DFT results

Calculations on V₅CrRu₄ in P4/mmm, no. 123 with PBEsol yield a heat of formation of -0.2 eV/atom.

With HSE06, we obtain for Na₂InH₅ in P4/mmm, no. 123 a heat of formation of 0.1 eV/atom.

With r2SCAN+D3(BJ)-ATM, we obtain for SrIn in Pm-3m, no. 221 a heat of formation of -0.5 eV/atom.

With r2SCAN, we obtain for CoAg₅Al in I4mm, no. 107 (remark: doubtful: it includes the strain energy of another functional's geometry) a heat of formation of 0.1 eV/atom.

With LDA, we obtain for ZrPb in Cmcm, no. 63 (remark: doubtful: it includes the strain energy of another functional's geometry) a heat of formation of -0.2 eV/atom.

With PBEsol, we obtain for Y₅S₆ in C2/m, no. 12 a heat of formation of -2.2 eV/atom.

Calculations on TiTa₂Nb₄ in C2/m, no. 12 with PET-OMat-S (machine-learned potential) yield a heat of formation of 0.0 eV/atom.

With AM05, we obtain for Fe₆BSi₂ in P-62m, no. 189 (remark: doubtful: it includes the strain energy of another functional's geometry) a heat of formation of -0.4 eV/atom.

With PBEsol, we obtain for Cu2CdSiS3Se in Cm a heat of formation of -0.5 eV/atom.

With PET-MAD-S 1.6 (machine-learned potential), we obtain for Mo₂GaC in R-3m, no. 166 a heat of formation of -0.1 eV/atom.

Calculations on ordered RuSi₀.₅Ge₀.₅ in P2₁, no. 4 with AM05 (remark: doubtful: it includes the strain energy of another functional's geometry) yield a heat of formation of -0.5 eV/atom.

Calculations on Hf₃Nb₃Ir₂ in Pmm2, no. 25 with r2SCAN-L yield a heat of formation of -0.5 eV/atom.

Calculations on Y2Zn2Cd in P4/mbm with r2SCAN+rVV10 yield a heat of formation of -0.4 eV/atom.

Calculations on ordered HgBe₂Se₀.₅Te₂.₅ in P3m1, no. 156 with PET-OMAD-S+D3(BJ) (machine-learned potential) yield a heat of formation of -0.2 eV/atom.

With PET-OMat-S (machine-learned potential), we obtain for MoCrW in P-4m2, no. 115 a heat of formation of 0.3 eV/atom.

With r2SCAN, we obtain for SrCaMgGa7 in P-4m2 a heat of formation of -0.4 eV/atom.